[r²SCAN+rVV10] C₆H₄Br₂O₂S (space group #9): electron mass (at 5° from c) = 0.91 m_e, electron mass (along b) = 1.9 m_e, electron mass (at 5° from the normal to the bc plane) = 4.3 m_e
[r²SCAN+U] Fe₄O(PO₄)₂ (space group #14): electron mass (at 18° from the normal to the ab plane) = 0.76 m_e, electron mass (along b) = 0.87 m_e, electron mass (at 18° from a) = 0.92 m_e